Relaxed structures from a DFT study of O on As's site at the As core of the Frank partial of vacancy type in GaAs (F-43m)

They can include metastable forms and reference structures, such as a clean host or a free molecule. Learned potentials proposed many of the starting structures, and made any amorphous part.

The defect in the dipole's cell (As307Ga308O, charge +1), relaxed in r2SCAN:
616
Lattice="21.3215 -21.2769 -1.8854 20.0624 21.2769 1.9412 0 0 16.0337" pbc="T T T"
As 23.969 -11.87 0.048
Ga 26.281 -11.021 0.034
As 26.289 -8.568 0.037
Ga 28.535 -7.599 0.012
As 33.066 -7.426 0.037
Ga 7.861 -6.682 0.036
As 28.509 -5.194 0.025
Ga 24.007 -4.541 0.044
As 7.908 -4.207 0.02
Ga 30.553 -3.871 0.038
Ga 10.295 -3.709 -0.044
Ga 3.338 -2.983 0.024
As 24.098 -2.107 0.043
Ga 29.537 -1.691 0.036
Ga 26.36 -1.221 0.023
As 3.464 -0.497 0.035
As 37.708 -0.352 0.046
As 19.101 -18.342 0.09
Ga 21.484 -17.576 0.094
As 21.586 -15.114 0.069
Ga 23.944 -14.333 0.051
Ga 16.948 -14.103 0.075
As 17.003 -11.638 0.068
Ga 19.348 -10.949 0.063
Ga 12.433 -10.42 0.074
As 19.38 -8.499 0.062
As 12.45 -7.966 0.084
Ga 21.701 -7.753 0.053
Ga 14.817 -7.402 0.057
Ga 35.276 -6.246 0.054
As 21.707 -5.308 0.055
As 14.85 -4.968 0.061
Ga 17.195 -4.333 0.068
As 35.279 -3.725 0.05
Ga 37.638 -2.846 0.054
As 17.244 -1.913 0.095
Ga 19.559 -1.174 0.072
Ga 12.761 -0.595 0.132
Ga 14.953 2.108 0.234
As 12.586 1.731 0.872
Ga 7.367 3.675 1.661
Ga 9.469 7.64 1.826
As 7.377 6.236 1.903
As 14.118 7.691 1.936
As 9.524 10.088 1.886
Ga 11.687 11.371 1.923
Ga 27.473 -14.284 2.024
As 27.478 -11.779 2.036
Ga 29.679 -10.59 2.03
As 29.756 -8.133 2.039
Ga 25.148 -7.759 2.044
Ga 31.891 -6.762 2.047
As 25.149 -5.309 2.046
Ga 27.407 -4.378 2.03
As 31.886 -4.257 2.044
As 4.476 -3.872 2.029
Ga 34.055 -2.925 2.049
As 27.723 -1.948 2.033
As 34.065 -0.302 2.04
Ga 4.76 0.324 1.995
Ga 38.944 0.456 2.05
Ga 31.872 0.994 2.029
As 22.984 1.179 2.049
Ga 25.292 1.953 2.034
As 4.977 2.818 1.959
As 32.157 3.474 2.02
Ga 34.541 4.029 2.022
As 25.298 4.359 2.024
Ga 27.645 4.92 2.02
Ga 20.828 5.301 2.03
As 34.654 6.514 2.01
As 27.725 7.353 2.004
As 20.847 7.739 1.996
Ga 30.104 7.852 2.005
Ga 23.162 8.471 1.998
Ga 16.365 8.603 1.972
As 30.126 10.308 1.996
As 23.185 10.913 1.982
As 16.317 11.042 1.953
Ga 25.526 11.584 1.986
Ga 18.622 11.87 1.966
As 25.555 14.03 1.973
As 18.636 14.324 1.955
Ga 20.974 15.095 1.964
As 21.033 17.555 1.954
As 22.697 -18.405 2.088
Ga 17.937 -17.49 2.093
As 25.132 -15.144 2.054
As 18.066 -15.012 2.078
Ga 20.427 -14.276 2.074
As 20.481 -11.813 2.067
As 13.55 -11.345 2.068
Ga 22.816 -11.043 2.056
Ga 15.901 -10.721 2.072
As 22.841 -8.585 2.055
As 15.924 -8.27 2.074
As 8.961 -7.586 2.052
Ga 18.27 -7.625 2.068
Ga 11.313 -6.993 2.061
As 18.294 -5.187 2.074
As 11.333 -4.509 2.07
Ga 20.608 -4.454 2.063
Ga 13.74 -4.133 2.069
Ga 6.86 -3.265 2.052
As 20.685 -2.017 2.067
As 13.72 -1.736 2.103
Ga 22.992 -1.248 2.052
Ga 16.096 -1.082 2.094
As 7.097 -0.74 2.093
As 16.259 1.312 2.103
Ga 18.526 2.094 2.068
As 18.538 4.523 2.05
Ga 14.041 5.3 2.144
As 11.603 4.812 2.594
As 12.754 1.502 3.381
As 10.867 6.942 3.678
As 8.546 2.627 3.859
Ga 12.921 8.321 3.917
As 12.899 10.744 3.929
As 15.151 14.262 3.945
As 17.501 17.601 3.947
As 19.961 20.875 3.948
Ga 26.278 -11.039 4.045
As 26.283 -8.578 4.048
As 12.453 -7.95 4.044
Ga 28.508 -7.567 4.035
As 33.074 -7.453 4.046
As 28.493 -5.171 4.043
Ga 30.55 -3.868 4.046
As 35.28 -3.73 4.05
Ga 3.346 -2.966 4.026
Ga 29.535 -1.69 4.018
Ga 26.362 -1.225 4.047
As 3.495 -0.478 3.994
Ga 1.157 0.401 3.99
As 30.532 0.502 4.038
Ga 35.358 0.517 4.036
As 26.393 1.154 4.048
Ga 15.048 2.115 4.036
As 35.618 3.047 4.031
Ga 3.774 3.655 3.97
As 28.735 4.115 4.044
As 21.912 4.451 4.043
Ga 31.123 4.474 4.037
Ga 24.22 5.189 4.046
As 31.213 6.931 4.016
Ga 33.577 7.473 4.017
As 24.272 7.617 4.003
As 17.449 7.784 3.996
Ga 26.613 8.265 3.987
Ga 19.744 8.585 4.004
As 26.642 10.698 3.986
As 19.749 11.031 3.978
Ga 29.018 11.231 3.997
Ga 15.142 11.789 3.956
Ga 22.074 11.784 3.984
As 22.11 14.239 3.971
Ga 24.461 14.934 3.981
Ga 17.469 15.134 3.957
Ga 19.867 18.398 3.956
As 19.117 -18.343 4.096
Ga 21.508 -17.582 4.097
As 21.591 -15.119 4.079
Ga 23.947 -14.342 4.067
Ga 16.948 -14.109 4.08
As 23.966 -11.877 4.06
As 17.004 -11.644 4.073
Ga 19.349 -10.951 4.071
Ga 12.44 -10.405 4.058
As 19.381 -8.501 4.07
Ga 21.703 -7.755 4.061
Ga 14.816 -7.378 4.085
Ga 7.861 -6.668 4.061
Ga 35.277 -6.255 4.06
As 21.709 -5.31 4.064
As 14.84 -4.939 4.1
Ga 24.009 -4.542 4.052
Ga 17.19 -4.328 4.081
As 7.906 -4.197 4.072
Ga 37.637 -2.848 4.063
As 24.099 -2.109 4.058
As 17.248 -1.908 4.08
Ga 19.561 -1.166 4.064
Ga 12.714 -0.782 4.147
As 37.708 -0.352 4.053
Ga 8.297 0.132 4.14
As 19.557 1.264 4.1
Ga 21.858 2.018 4.055
As 15.183 4.509 4.103
Ga 17.445 5.353 4.055
Ga 10.27 -3.659 4.166
Ga 10.999 3.052 4.23
As 10.363 -1.237 4.809
Ga 28.609 1.827 4.801
Ga 9.558 7.352 5.802
As 9.6 9.896 5.835
Ga 7.393 3.594 5.936
As 7.361 6.148 5.887
As 13.998 7.532 5.946
Ga 11.688 11.33 5.933
Ga 27.503 -14.317 6.045
As 27.495 -11.806 6.035
Ga 29.715 -10.653 5.96
As 29.772 -8.177 6.006
Ga 31.89 -6.769 6.041
Ga 27.402 -4.367 6.049
As 31.887 -4.259 6.048
As 4.472 -3.851 6.035
As 27.739 -1.941 6.048
As 34.125 -0.334 6.048
Ga 4.673 0.342 6.015
Ga 31.931 0.872 6.038
Ga 25.218 1.913 6.043
As 4.966 2.822 5.978
As 32.155 3.409 6.029
Ga 34.527 4.019 6.033
As 25.339 4.341 6.032
Ga 27.67 5.057 6.026
Ga 20.809 5.292 6.049
As 34.653 6.505 6.024
As 27.712 7.453 6.012
As 20.861 7.732 6.004
Ga 30.108 7.874 6.013
Ga 16.256 8.522 5.987
Ga 23.173 8.476 6.006
As 30.135 10.326 6.005
As 23.189 10.916 5.99
As 16.285 10.984 5.965
Ga 25.534 11.571 5.996
Ga 18.595 11.844 5.977
As 25.561 14.024 5.989
As 18.627 14.306 5.964
Ga 20.968 15.092 5.972
As 21.039 17.555 5.96
As 22.705 -18.405 6.107
Ga 17.942 -17.49 6.097
As 25.146 -15.148 6.07
As 18.067 -15.011 6.086
Ga 20.427 -14.277 6.082
As 20.481 -11.814 6.075
As 13.541 -11.324 6.074
Ga 22.814 -11.044 6.065
Ga 15.9 -10.734 6.077
As 22.84 -8.585 6.064
As 15.926 -8.288 6.077
Ga 25.147 -7.76 6.052
As 8.977 -7.589 6.062
Ga 18.269 -7.629 6.076
Ga 11.36 -7.103 6.072
As 25.149 -5.309 6.056
As 18.29 -5.194 6.081
As 11.411 -4.672 6.077
Ga 20.602 -4.459 6.069
Ga 13.744 -4.01 6.103
Ga 6.837 -3.166 6.055
Ga 34.07 -2.945 6.055
As 20.658 -2.025 6.075
Ga 22.969 -1.257 6.06
Ga 16.204 -1.03 6.098
As 6.936 -0.627 6.057
Ga 38.96 0.455 6.056
As 22.938 1.169 6.057
As 16.048 1.374 6.148
Ga 18.384 2.111 6.089
As 18.507 4.536 6.082
Ga 13.888 5.081 6.076
As 13.854 -1.561 6.157
As 12.085 3.439 6.367
As 10.381 -1.19 7.338
Ga 28.61 1.828 7.274
As 10.709 6.867 7.851
Ga 12.832 8.212 7.942
As 12.877 10.672 7.939
Ga 26.29 -11.04 8.043
As 26.291 -8.581 8.049
Ga 28.532 -7.601 8.022
As 33.069 -7.445 8.05
As 28.507 -5.195 8.038
As 7.914 -4.173 8.039
Ga 10.277 -3.624 7.975
Ga 3.355 -2.956 8.04
Ga 26.359 -1.22 8.041
As 3.508 -0.47 8.049
Ga 8.337 0.214 7.953
Ga 1.167 0.4 8.028
As 30.531 0.502 8.037
As 26.395 1.158 8.037
As 8.571 2.827 8.04
As 35.623 3.044 8.035
Ga 3.784 3.655 7.994
As 28.735 4.121 8.013
As 21.918 4.449 8.048
Ga 31.124 4.475 8.017
Ga 24.223 5.188 8.02
As 31.214 6.932 8.015
Ga 33.574 7.487 8.021
As 24.272 7.617 8.015
As 17.448 7.781 7.987
Ga 26.612 8.265 8.034
Ga 19.744 8.583 7.995
As 26.641 10.698 8.012
As 19.751 11.031 7.982
Ga 29.014 11.232 8.009
Ga 15.114 11.764 7.96
Ga 22.076 11.789 7.99
As 15.143 14.248 7.953
As 22.113 14.245 7.978
Ga 24.462 14.953 7.983
Ga 17.464 15.13 7.964
As 17.505 17.601 7.954
Ga 19.877 18.403 7.962
As 19.996 20.881 7.952
As 19.113 -18.342 8.103
Ga 21.501 -17.578 8.104
As 21.591 -15.117 8.086
Ga 23.949 -14.339 8.076
Ga 16.95 -14.104 8.089
As 23.973 -11.876 8.065
As 17.004 -11.639 8.084
Ga 19.349 -10.95 8.079
Ga 12.433 -10.415 8.089
As 19.38 -8.5 8.079
As 12.45 -7.959 8.098
Ga 21.701 -7.754 8.069
Ga 14.816 -7.392 8.075
Ga 7.865 -6.648 8.054
Ga 35.275 -6.255 8.068
As 21.707 -5.309 8.072
As 14.846 -4.958 8.079
Ga 24.006 -4.54 8.058
Ga 17.191 -4.327 8.086
Ga 30.551 -3.872 8.051
As 35.28 -3.731 8.066
Ga 37.638 -2.849 8.069
As 24.097 -2.107 8.06
As 17.242 -1.907 8.115
Ga 29.536 -1.692 8.05
Ga 19.557 -1.172 8.092
Ga 12.693 -0.585 8.124
As 37.71 -0.353 8.061
Ga 35.36 0.515 8.058
As 19.56 1.259 8.063
Ga 21.859 2.016 8.062
As 15.094 4.525 8.125
Ga 17.377 5.352 8.085
Ga 14.938 2.122 8.247
Ga 10.711 4.353 8.157
As 12.575 1.751 8.909
Ga 9.472 7.582 9.806
As 14.092 7.659 9.947
As 9.534 10.04 9.894
Ga 11.686 11.345 9.931
Ga 29.677 -10.595 10.022
As 29.757 -8.137 10.044
Ga 27.406 -4.378 10.043
As 4.506 -3.837 10.043
Ga 6.894 -3.167 10.04
As 27.724 -1.948 10.048
As 7.184 -0.646 10.039
Ga 4.817 0.319 10.034
Ga 31.872 0.993 10.045
As 4.972 2.819 10.028
As 32.158 3.473 10.035
Ga 34.543 4.028 10.035
As 25.299 4.358 10.042
Ga 27.645 4.921 10.037
Ga 20.816 5.302 10.048
As 7.367 6.186 9.964
As 34.656 6.512 10.025
As 27.727 7.353 10.021
As 20.847 7.741 10.011
Ga 30.106 7.851 10.021
Ga 23.162 8.476 10.014
Ga 16.339 8.588 9.983
As 30.129 10.307 10.011
As 23.189 10.92 9.998
As 16.309 11.029 9.969
Ga 25.529 11.597 10.003
Ga 18.616 11.867 9.982
As 25.563 14.047 9.99
As 18.639 14.323 9.971
Ga 20.979 15.104 9.98
As 21.047 17.564 9.971
As 22.684 -18.406 10.117
Ga 17.937 -17.49 10.103
As 25.128 -15.147 10.087
As 18.066 -15.013 10.093
Ga 20.427 -14.277 10.09
Ga 27.469 -14.286 10.062
As 20.481 -11.814 10.081
As 27.476 -11.781 10.058
As 13.552 -11.346 10.08
Ga 22.816 -11.043 10.07
Ga 15.902 -10.721 10.087
As 22.841 -8.585 10.069
As 15.925 -8.27 10.088
Ga 25.148 -7.759 10.052
As 8.963 -7.588 10.057
Ga 18.271 -7.624 10.084
Ga 11.311 -6.983 10.071
Ga 31.891 -6.765 10.053
As 25.149 -5.31 10.058
As 18.293 -5.186 10.09
As 11.326 -4.497 10.07
Ga 20.607 -4.454 10.079
As 31.886 -4.259 10.056
Ga 13.731 -4.114 10.084
Ga 34.055 -2.926 10.061
As 20.683 -2.017 10.085
As 13.698 -1.715 10.1
Ga 22.99 -1.248 10.069
Ga 16.078 -1.074 10.106
As 34.066 -0.303 10.054
Ga 38.951 0.457 10.061
As 22.983 1.178 10.066
As 16.241 1.32 10.121
Ga 25.292 1.953 10.052
Ga 18.512 2.095 10.087
Ga 7.375 3.608 10.087
As 18.522 4.525 10.069
Ga 13.976 5.266 10.153
As 11.547 4.753 10.563
As 12.717 1.513 11.443
As 10.855 6.902 11.682
Ga 12.907 8.295 11.93
As 12.895 10.725 11.943
As 12.454 -7.958 12.048
Ga 28.509 -7.566 12.042
As 7.903 -4.213 12.046
Ga 3.343 -2.967 12.033
Ga 29.536 -1.69 12.032
As 3.489 -0.48 12.004
Ga 1.153 0.4 12.003
Ga 35.358 0.517 12.049
As 35.618 3.046 12.044
Ga 3.756 3.652 12.016
As 31.214 6.929 12.031
Ga 33.578 7.472 12.031
As 24.272 7.617 12.018
As 17.444 7.782 12.005
Ga 26.612 8.266 12.002
Ga 19.741 8.586 12.016
As 26.643 10.699 11.999
As 19.751 11.034 11.992
Ga 29.019 11.23 12.009
Ga 15.137 11.781 11.971
Ga 22.078 11.793 11.998
As 15.15 14.257 11.96
As 22.121 14.251 11.986
Ga 24.475 14.962 11.995
Ga 17.468 15.132 11.971
As 17.502 17.601 11.962
Ga 19.87 18.4 11.968
As 19.969 20.877 11.955
As 19.101 -18.343 12.112
Ga 21.483 -17.58 12.113
As 21.583 -15.118 12.098
Ga 23.939 -14.338 12.091
Ga 16.947 -14.109 12.095
As 23.961 -11.873 12.077
As 17.004 -11.644 12.088
Ga 19.349 -10.951 12.087
Ga 26.268 -11.019 12.053
Ga 12.441 -10.411 12.069
As 26.279 -8.564 12.06
As 19.381 -8.501 12.085
Ga 21.703 -7.755 12.076
Ga 14.815 -7.378 12.098
As 33.071 -7.444 12.057
Ga 7.857 -6.68 12.06
Ga 35.277 -6.25 12.071
As 21.71 -5.31 12.079
As 28.495 -5.171 12.055
As 14.838 -4.939 12.108
Ga 24.011 -4.543 12.067
Ga 17.189 -4.327 12.095
Ga 30.551 -3.868 12.058
As 35.28 -3.727 12.064
Ga 37.638 -2.846 12.075
As 24.1 -2.111 12.073
As 17.237 -1.906 12.092
Ga 19.553 -1.167 12.079
Ga 26.363 -1.227 12.063
As 37.708 -0.351 12.063
As 30.533 0.502 12.054
As 26.394 1.152 12.064
As 19.553 1.263 12.113
Ga 21.855 2.017 12.07
Ga 15.028 2.111 12.06
As 28.736 4.114 12.059
As 15.149 4.506 12.117
As 21.909 4.45 12.056
Ga 31.125 4.473 12.052
Ga 24.218 5.188 12.06
Ga 17.42 5.35 12.074
Ga 10.267 -3.686 12.174
Ga 12.697 -0.786 12.157
Ga 8.277 0.117 12.166
As 8.516 2.629 12.229
Ga 10.982 3.119 12.29
As 10.343 -1.27 12.816
Ga 28.61 1.826 12.817
Ga 9.545 7.377 13.775
As 9.587 9.921 13.842
As 7.358 6.174 13.944
Ga 11.685 11.342 13.935
Ga 29.708 -10.633 13.974
As 29.77 -8.161 14.021
As 4.432 -3.894 14.048
Ga 6.798 -3.282 14.032
As 6.83 -0.745 13.98
As 4.938 2.813 14.036
As 32.155 3.409 14.045
Ga 34.527 4.019 14.048
As 25.339 4.34 14.046
Ga 27.67 5.056 14.041
As 34.652 6.505 14.039
As 14.011 7.54 13.962
As 27.711 7.452 14.027
As 20.858 7.73 14.017
Ga 30.108 7.872 14.029
Ga 16.269 8.525 13.999
Ga 23.17 8.473 14.02
As 30.135 10.324 14.018
As 23.186 10.913 14.004
As 16.289 10.988 13.981
Ga 25.531 11.567 14.009
Ga 18.598 11.845 13.991
As 25.557 14.019 14
As 18.627 14.308 13.979
Ga 20.968 15.091 13.984
As 21.037 17.555 13.973
As 22.662 -18.407 14.126
Ga 17.934 -17.489 14.116
As 25.144 -15.146 14.087
As 18.062 -15.01 14.104
Ga 20.421 -14.276 14.1
Ga 27.49 -14.247 14.055
As 20.479 -11.812 14.092
As 27.477 -11.758 14.051
As 13.54 -11.325 14.09
Ga 22.812 -11.038 14.082
Ga 15.9 -10.735 14.093
As 22.84 -8.581 14.081
As 15.926 -8.29 14.09
Ga 25.146 -7.754 14.069
As 8.973 -7.598 14.069
Ga 18.269 -7.63 14.091
Ga 11.362 -7.134 14.081
Ga 31.89 -6.76 14.055
As 25.149 -5.305 14.073
As 18.29 -5.195 14.095
As 11.418 -4.71 14.074
Ga 20.603 -4.461 14.084
Ga 27.406 -4.369 14.065
As 31.886 -4.252 14.064
Ga 13.746 -4.031 14.117
Ga 34.071 -2.942 14.07
As 20.657 -2.026 14.088
As 27.743 -1.943 14.064
Ga 22.969 -1.259 14.075
Ga 16.196 -1.035 14.116
As 34.126 -0.333 14.063
Ga 4.605 0.341 14.052
Ga 38.952 0.454 14.07
Ga 31.932 0.872 14.055
As 22.939 1.167 14.07
Ga 25.219 1.912 14.058
Ga 18.385 2.107 14.103
As 18.503 4.533 14.091
Ga 13.899 5.089 14.114
Ga 20.807 5.289 14.061
As 13.841 -1.58 14.165
As 16.048 1.368 14.163
Ga 7.349 3.631 14.311
As 12.046 3.453 14.456
As 10.429 -1.278 15.332
Ga 28.61 1.828 15.29
As 10.749 7.155 15.857
Ga 8.171 -0.569 15.959
Ga 1.134 0.398 16.046
O 7.961 3.27 16.007
Ga 3.724 3.646 16.011
As 28.734 4.122 16.029
Ga 31.124 4.475 16.034
Ga 24.224 5.186 16.033
As 31.213 6.932 16.032
Ga 33.574 7.487 16.037
As 24.269 7.615 16.03
As 17.452 7.781 16.004
Ga 12.93 8.337 15.956
Ga 26.61 8.261 16.049
Ga 19.747 8.579 16.011
As 26.637 10.692 16.026
As 12.898 10.758 15.955
As 19.746 11.025 15.998
Ga 29.011 11.224 16.022
Ga 15.142 11.802 15.976
Ga 22.07 11.776 16.006
As 22.097 14.228 15.994
As 15.151 14.274 15.969
Ga 24.444 14.918 15.998
Ga 17.472 15.14 15.979
As 17.505 17.608 15.97
Ga 19.875 18.403 15.975
As 19.986 20.88 15.963
As 30.532 0.503 16.054
Ga 35.358 0.515 16.076
As 26.395 1.158 16.053
As 19.564 1.256 16.075
Ga 21.862 2.014 16.076
As 35.617 3.044 16.053
As 21.919 4.447 16.06
As 15.117 4.516 16.147
Ga 17.396 5.352 16.103
Ga 11.132 4.825 16.197
